{"formula": "Si(100)-2×1 surface saturated with H–Si–Si–OH dimers, all oriented the same way within a row", "case": "C atom (in C6H16HfN2; bonded to 2 H, N and C; one of 2 alike) of the adsorbed product of the step O-H* + O-Hf(NEtMe)3* → (O)2Hf(NEtMe)2* + HNEtMe (earlier: Hf(NEtMe)4 binds at O-H and loses NEtMe as HNEtMe), at a coverage of 0.85/nm²", "xc": "HSE06 ΔSCF on r²SCAN+rVV10 geometries", "remark": "not checked against measurements; the product may have lower forms", "shift in C 1s core binding energy relative to carbon attached to 2 H, N and another C in Hf(NMeEt)4 gas [eV]": -0.53}